Simulation summary

Zr₃W₃Ir₂ (Pmm2) by MS-PBEl → calculated band gap 0.00 eV
ordered InP₀.₂₅As₀.₂₅Sb₀.₅ (I4̄2m) by vdW-DF2 → calculated band gap 0.00 eV
Zr₃ZnN₂ (P6₃/mmc) by DFT (PBEsol) → calculated band gap 0.00 eV
Nb₄W₂AgCu (R3̄m) by HISS → calculated band gap 0.00 eV